Calculated properties

* FeAlGe (I4mm): SCAN heat of formation -0.18 eV per atom
* BeMgSi2As4 (I-4), -3% (001) biaxial strain: DFT-LDA m_e* 0.32 m_e
* Li2TiF6 (P42/mnm), +2.4% biaxial strain in the (100) plane: GW (G₀W₀@r2SCAN) (remark: doubtful: the cell may not be fully relaxed) calculated band-gap energy 8.80 eV
* Ti2SiMoC4 (C2/m): rev-vdW-DF2 density of states within about 0.2 eV of the Fermi energy 0.312 states/eV per atom